DFT results

Compound & Space group & Method & Calculated band gap [eV] \\
\hline
GaBO2S & Ima2 & GW (G₀W₀@PBEsol) & 3.22 \\